First-principles data

r2SCAN meta-GGA predicts that an O atom (bonded to 2 In and 1 Zn; 3.64 Å from the defect) at interstitial H (charge -1; as a hydroxyl; nearest metals Ga at 2.5 Å, Zn at 2.6 Å, Ga at 2.6 Å, In at 2.8 Å and Ga at 3.0 Å) in amorphous InGaZnO4 (cooled at 270 K/ps) (remark: not checked against measurements; a learned potential made the glass; metals trap two of the electrons, and in HSE06 such forms are almost never as stable as charge +1; includes a lasting rearrangement of the glass; without the cell's charged background, about 0.2 eV higher per unit of positive charge; with the core hole its sign may differ) has an initial-state O 1s binding-energy shift (relative to its element's mean in the defect-free film) of -0.45 eV and an initial-state O 1s binding-energy shift (relative to the same atom without the defect) of -0.23 eV.